First-principles data

glassy As₂Se₃, reaction As-As + HF → As-F + H-As of one molecule with one As-As bond, at one 2.55 Å bond picked for a low transition state, with the attacked As bonded to 2 Se and 1 As, and the leaving As to 2 Se and 1 As at angles of 101° and 103° to the bond, in the product by r2SCAN+rVV10 (remark: a learned potential made the glass) => Bader charge on the attacked As atom 0.99 e, leaving As Bader charge 0.63 e, net Bader charge on the reacting molecule's F -0.71 e, Bader charge q(H) of the transferred atom -0.21 e